The As vacancy neighboring C substituting for As in zinc-blende GaAs (charge +1, spin 1/2, about Cs symmetry, nucleus: Ga with 4 As at 2.45 to 2.47 Å, 3.99 Å from the atom with the most spin) was studied in PBEsol on HSE06 geometries (remark: this charge is never the stable one; the isotropic part lacks core polarization), where its gallium-69 contact hyperfine constant equals 33.6 MHz and its ⁶⁹Ga anisotropic hyperfine parameter b (A∥ = a + 2b) equals 3.47 MHz.
Within hybrid DFT (HSE06), Zn substituting for Ga neighboring Sn substituting for Ga in monoclinic Ga₂O₃ (charge +1, spin 1/2, on the Ga site with 4 O at a mean 1.84 Å and the Ga site with 6 O at a mean 2.00 Å, about Cs symmetry, nucleus: Ga with 6 O at 1.92 to 2.08 Å, 2.05 Å from the atom with the most spin, mean of 2 alike) (remark: the isotropic part lacks core polarization) is found to have a gallium-69 contact hyperfine constant of -50.4 MHz and a ⁶⁹Ga anisotropic hyperfine parameter b (A∥ = a + 2b) of -0.62 MHz.
In substituting for Ga neighboring Be substituting for Ga in wurtzite GaN [P6₃mc] (charge 0, spin 1/2, about C1 symmetry, nucleus: Ga with 4 N at 1.91 to 1.94 Å, 1.94 Å from the atom with the most spin) was studied in r2SCAN on HSE06 geometries (remark: the isotropic part lacks core polarization; in a test radical the isotropic part was over 25% off the all-electron value), where its gallium-69 contact hyperfine constant equals -96.3 MHz and its ⁶⁹Ga anisotropic hyperfine parameter b (A∥ = a + 2b) equals -0.54 MHz.
A Ga-vacancy complex in diamond-cubic Ge (at the measured lattice, charge 0, spin 1/2, about Cs symmetry, nucleus: Ga with 3 Ge at 2.42 to 2.43 Å, part of the defect, 3.98 Å from the atom with the most spin) was studied in PBEsol on HSE06 geometries (remark: sensitive to the k-mesh; the isotropic part lacks core polarization), where its gallium-69 contact hyperfine constant equals 24.0 MHz and its ⁶⁹Ga anisotropic hyperfine parameter b (A∥ = a + 2b) equals -1.29 MHz.
Within DD-PBE0 on HSE06 geometries, the P vacancy neighboring Si substituting for Ga in zinc-blende GaP (charge +1, spin 1/2, about Cs symmetry, nucleus: Ga with 4 P at 2.35 to 2.39 Å, 3.9 Å from the atom with the most spin) (remark: this charge is never the stable one; the isotropic part lacks core polarization) is found to have a gallium-69 contact hyperfine constant of 67.6 MHz and a ⁶⁹Ga anisotropic hyperfine parameter b (A∥ = a + 2b) of 6.14 MHz.